Computed values

According to PBEsol, a (001)-oriented SrTiO$_3$/BaZrO$_3$ perovskite superlattice (1 and 1 cation planes in turn, stress-free, space group Pc, pseudocubic axes a ≤ b) (remark: not checked against measurements; the cell is polar, so this may be a frozen ferroelectric's response; omits the quantum motion that keeps real SrTiO3 non-polar) has an ionic polarization calculated from formal charges of 18.3 μC cm⁻².